Computed values

[B3LYP-D4/C-PCM with 12 explicit outer waters] aqueous [Ta(O2)2(OH)2(H2O)]⁻, pentagonal bipyramidal, singlet, ligand bound by 4 O; ligand, in any protonation state: peroxide: mean Ta–O_ligand bond distance = 2.015 Å, average Ta–OH bond length = 1.975 Å, mean Ta–O(H2O) bond length = 2.229 Å, hydrogen-bond number NHB (donor: solute, acceptor: outer waters) = 4, no. of H-bonds accepted from outer H₂O = 7
[B3LYP-D4/C-PCM with 12 explicit outer waters] aqueous [TaO(H3SiO4)(OH)3(H2O)]⁻, octahedral, singlet, ligand bound by 1 O, protonated at O ×3; ligand, in any protonation state: silicate: mean Ta–O_ligand bond distance = 2.014 Å, mean Ta–oxo bond distance = 1.779 Å, average Ta–OH bond length = 2.029 Å, mean Ta–O(H2O) bond length = 2.484 Å, hydrogen-bond number NHB (donor: solute, acceptor: outer waters) = 5, no. of H-bonds accepted from outer H₂O = 8